First-principles data

Formula & Symmetry & Theory & Remark & Result \\
\hline
CdCo3O4 & Pm-3m, no. 221 & PBEsol & not the ground state & mixing energy relative to CdO and CoO in the Fm-3m structure 170.3 meV per atom; νH 0.452; longitudinal sound speed in the polycrystalline material 5.397 km s⁻¹; transverse elastic wave velocity in the polycrystal 1.602 km s⁻¹; Debye temperature from elastic constants 249.8 K \\
Cd3CoO4 & Pm-3m, no. 221 & PET-OMat-S (machine-learned potential) & not the ground state; doubtful: the cell and its end members may not have kept one structure & mixing energy relative to CdO and CoO in the Fm-3m structure 88.67 meV per atom \\